Ag$_{2}$SnAsSe$_{4}$ (#1), neutral vacancy on the Ag sublattice (V$_{\mathrm{Ag}}$) (site 1 of 2), 32-atom supercell, referenced to the pure elements by N12 (remark: doubtful: it includes the strain energy of another functional's geometry) => formation energy 0.05 eV
CoNi$_{3}$ (#166), (11$\bar{2}$0) facet, 4.9 Å thick layer by DFT-PBEsol => density of states within about 0.2 eV of the Fermi level 1.588 states/eV per atom, spin polarisation near the Fermi level -78.07 %, largest spin moment on one atom 1.936 μB
CrIr (P4/mmm), (101) surface, 10.7 Å film by LDA (VWN) => density of states within about 0.2 eV of the Fermi level 1.187 states/eV per atom, largest spin moment on one atom 0.003 μB
Al$_{2}$Cu (#11) by DFT (LDA) => theoretical band gap 0.00 eV; vs expt.: Al2Cu (Al2Cu type, I4/mcm): band gap 0 eV (a metal, no gap)